Simulation summary

According to HSE06 ΔSCF on r2SCAN geometries, S on Ge's site next to Sn on Ge's site in diamond-cubic Ge in Fd-3m (at the measured lattice, charge +2, atom: Sn with 3 Ge at 2.59 Å and 1 S at 2.65 Å, part of the defect) (remark: such values missed their lab check, which had only other elements; one k-point can split like atoms by about 0.3 eV) has a Sn 3d XPS chemical shift vs. Sn on the Ge site (q = 0) of 1.10 eV. At the HSE06 ΔSCF on r2SCAN geometries level, the Sn<sub>Hf</sub>-Ti<sub>Hf</sub> associate in monoclinic hafnium dioxide in P2<sub>1</sub>/c (charge 0, atom: Sn with 7 O at 2.02 to 2.44 Å, part of the defect) (remark: such values missed their lab check, which had only other elements) shows a Sn 3d XPS chemical shift vs. Sn on the Hf site (q = 0) of 0.00 eV.